- tetragonal PtAl in No. 129: DFT-LDA (remark: doubtful: it includes the strain energy of another functional's geometry) relative energy vs. the P213 polymorph 107.5 meV per atom
- CsCl-type CoSi: MS-B86bl (remark: doubtful: it includes the strain energy of another functional's geometry) relative energy vs. the P213 polymorph 142.4 meV per atom